Computed values

reactant complex of the gas-phase ligand exchange MoH2Cp2 + Zn(C2H5)2 → MoH(C2H5)Cp2 + ZnH(C2H5), spin multiplicity 1 by ωB97X-D3(BJ) => Zn–H distance (bond formed in the reaction) 2.06 Å, Zn–H Mayer BO (bond made in the reaction) 0.14